Simulation summary

When Sn-Al-Zn-O glass (cation ratio Sn:Al:Zn = 68:23:9) is calculated with DFT-r2SCAN (remark: a learned potential made the glass), the static relative permittivity ε$_r$ is 14.7.

When amorphous Ge23As20In6S51 is calculated with r2SCAN+rVV10 (remark: a learned potential made the glass), the ρ is 3.584 g/cc, the modulus of elasticity in tension is 24.9 GPa, the mean coordination number ⟨r⟩ is 2.83, the average bond length is 2.354 angstrom and the energy of formation from the elements is -0.210 eV atom⁻¹.